DFT results

PBEsol (partly with r2SCAN force constants) + T-matrix and Boltzmann transport predicts that a Nb dopant on an In site in GaInO₄Zn (R3m) (modeled as ordered, q = +2 defects at 1E20/cm³, 300 K, single-mode relaxation-time approximation, no phonon scattering by electrons or holes) (remark: the same calculation in r2SCAN missed its lab check on dopants that give free carriers; the defect's scattering is probably a little low; the change in the bonds probably reaches beyond the atoms calculated; the real, disordered material conducts heat much less well) has a mean free path below which phonons carry 50% of the heat of 190 nm.